AlNbTi2 (space group Pm, #6) / r2SCAN / volume 17 Å³/atom
Ir2CoNiO6 (space group I41/amd, #141) / r2SCAN+U / density 8.55 g/cm³ / energy above competing phases 175 meV/atom / states at Fermi level 0.22 per eV per atom
InPd4Ni2 (space group Cmmm, #65) / PBEsol / volume 14 Å³/atom
TcTi2O6 (space group Pbcn, #60) / r2SCAN / density 5.10 g/cm³ / energy above competing phases 27 meV/atom / cohesive energy 6.38 eV/atom
TiGeRuO6 (space group P42nm, #102) / r2SCAN / magnetic moment 0.0 μB/atom
TiAlGaSc15Fe3Cu15O38N (space group P3, #143) / r2SCAN+U / largest atomic moment 3.71 μB / magnetisation 0.00 T / lead of parallel spins over the best other order -340 meV per magnetic atom
SmLaSiO5 (space group C2/c, #15) / r2SCAN+rVV10 / density 5.68 g/cm³ / energy above competing phases 19 meV/atom [observed: SmLaSiO5 (P21/c): density 6.1 g/cm³ (solid solution)]
Ti3S4F (space group C2/m, #12) / r2SCAN+rVV10 / volume 18 Å³/atom